[DFT (LDA)] KIrF6, (11-20) film, thickness t ≈ 8 Å (ordered-cell indices): highest spin magnetic moment among all atomic sites = 1.226 μ_B
[DFT-HSE06] Ni3P in Cmcm, (001) surface, 9.9 Å film: calculated bandgap energy = 0.00 eV [experiment: bulk Ni3P (I-4): band gap 0 eV (a metal, no gap)]